Computed values

We ran HSE06+D3(BJ) on a 2D slab of trigonal zinc indium selenide (ZnIn₂Se₄) [P3m1] (1-layer-thick film) (remark: doubtful: the run may have ended in a false, metastable or unconverged electronic or spin state) and found that its calculated band gap is 0.24 eV. As measured, bulk ZnIn2Se4 (defect chalcopyrite, I-4) has a band gap of 1.82 eV (photoelectric). We ran LDA on tetragonal CoPtNi₂ [P4/mmm] and found that its near-Fermi-level density of states (DOS, window half-width ≈ 0.4 eV) is 1.442 states/eV per atom, its near-E_F spin polarization is -48.63 % and its largest local magnetic moment (spin contribution) is 1.624 Bohr magnetons. When a neutral Ga vacancy in zinc-blende GaSb [F-43m] (32-atom cell) is calculated with PBEsol, the average outward relaxation of the first-neighbor shell around the defect is -0.391 Å and the maximum host-atom displacement is 0.391 Å. When a 2D slab of rhombohedral Ga₂SeS [R3m] (3 layers thick) is calculated with rev-vdW-DF2, the direction-averaged hole mass m_h (harmonic mean) is 3.071 mₑ. We ran PBEsol on Mn_{Ta} in L12 TaRh₃ (substitution level 1/8) and found that its substitution energy E_sub is 2.39 eV. We ran PBEsol on neutral Si_{Pt} in tetragonal Nb₂PtSi₂ [P4/mbm] (30 atoms per supercell, pure elements as reference) and found that its E_f is 2.07 eV. When Co substituting for Fe in ScFeSi [P4/nmm] (1 in 8) is calculated with optPBE-vdW (remark: doubtful: it includes the strain energy of another functional's geometry), the substitution energy E_sub is -0.41 eV. We ran MACE-MPA-0 (machine-learned potential) on monoclinic La₄PdPt₃Si₄ [C2] and found that its v_t (polycrystal) is 1.832 km/s and its Debye temperature from elastic wave velocities is 216.8 K. We ran r²SCAN on rhombohedral KPrS₂(11-20) surface [R-3m] (4.1-Å-thick slab) and found that its largest local magnetic moment (spin contribution) is 1.877 Bohr magnetons. We ran HSE06 on Au2Ag [Cmcm] and found that its near-Fermi-level density of states (DOS, window half-width ≈ 0.2 eV) is 0.244 states/eV per atom. When tetragonal RuPb₂ [I4/mcm] is calculated with HISS, the calculated band gap is 0.00 eV. When a neutral P-on-Ga antisite in InGaAlP3 [P21] (24-atom cell) is calculated with HSE06, the calculated max. energy gap near E_F is 0.453 eV and the calculated gap between the highest occupied and lowest unoccupied levels is 0.253 eV.